Computed values

Experimentally, Ir2Sc (Fd-3m) has a = 7.348 Å (C15). C15 Ir2Sc was studied in DFT (PBE), where its D_calc equals 14.10 g/cm3, its avg. NN distance r_NN equals 2.765 Å, its a-axis length equals 7.396 Å and its mean distance between the iridium site and the 6 closest atoms equals 2.615 Å. Within DFT (PBEsol), In4NSb3 in P-4m2 is found to have a D_calc of 6.072 g/cm3, an avg. NN distance r_NN of 2.606 Å, an a-axis length of 4.332 Å, a unit-cell edge length c of 12.22 Å and a mean distance between the nitrogen site and the 4 closest atoms of 2.337 Å. As measured, MgS (Fm-3m) has a density of 2.68 g/cm³ (pycnometry) and a = 5.2 Å (cubic, 298 K). rock-salt MgS in Fm-3m was studied in DFT (PBE), where its D_calc equals 2.628 g/cm3, its avg. NN distance r_NN equals 2.611 Å, its a-axis length equals 5.223 Å and its mean distance between the sulfur site and the 6 closest atoms equals 2.611 Å. HfGeO4 in No. 113 was studied in DFT (PBEsol), where its D_calc equals 8.018 g/cm3, its avg. NN distance r_NN equals 1.934 Å, its a-axis length equals 4.615 Å, its unit-cell edge length c equals 6.130 Å and its mean distance between the germanium site and the 6 closest atoms equals 1.923 Å. Within DFT (PBE), WTa3Hf2C6 in No. 8 is found to have a D_calc of 13.95 g/cm3, an avg. NN distance r_NN of 2.232 Å, an a-axis length of 13.90 Å, a lattice parameter b of 3.192 Å, a unit-cell edge length c of 6.375 Å and an angle β between the conventional lattice vectors a and c of 103.3 °. Within DFT (PBEsol), AuInO in No. 123 is found to have a D_calc of 10.62 g/cm3, an avg. NN distance r_NN of 2.322 Å, an a-axis length of 3.336 Å, a unit-cell edge length c of 4.606 Å and a mean distance between the gold site and the 4 closest atoms of 2.359 Å. Within DFT (PBEsol), NaCsF2 in No. 166 is found to have a D_calc of 4.273 g/cm3, an avg. NN distance r_NN of 2.573 Å, an a-axis length of 3.717 Å, a unit-cell edge length c of 18.89 Å and a mean distance between the cesium site and the 6 closest atoms of 2.885 Å. InB2N2P in No. 8 was studied in DFT (PBEsol), where its D_calc equals 3.609 g/cm3, its avg. NN distance r_NN equals 1.572 Å, its a-axis length equals 15.73 Å, its lattice parameter b equals 3.019 Å, its unit-cell edge length c equals 9.426 Å and its angle β between the conventional lattice vectors a and c equals 126.5 °. Within DFT-LDA, CsCeO2 in P4/mmm is found to have a D_calc of 5.969 g/cm3, an avg. NN distance r_NN of 2.419 Å, an a-axis length of 4.374 Å, a unit-cell edge length c of 4.434 Å and a mean distance between the cerium site and the 4 closest atoms of 2.187 Å. Within DFT (PBEsol), In2Ca3P4 in No. 58 is found to have a D_calc of 3.762 g/cm3, an avg. NN distance r_NN of 2.667 Å, an a-axis length of 6.392 Å, a lattice parameter b of 15.66 Å, a unit-cell edge length c of 4.176 Å and a mean first-shell distance at the P site of 2.857 Å. Ni4CaS8 in No. 166 was studied in DFT (PBE) (remark: not the ground state), where its D_calc equals 3.359 g/cm3, its avg. NN distance r_NN equals 2.328 Å, its a-axis length equals 6.791 Å, its unit-cell edge length c equals 19.73 Å and its mean distance between the calcium site and the 6 closest atoms equals 2.840 Å. Hf3Ti3CN5 in P2/m was studied in DFT (PBEsol), where its D_calc equals 9.981 g/cm3, its avg. NN distance r_NN equals 2.159 Å, its a-axis length equals 5.353 Å, its lattice parameter b equals 3.114 Å, its unit-cell edge length c equals 7.595 Å and its angle β between the conventional lattice vectors a and c equals 90.13 °.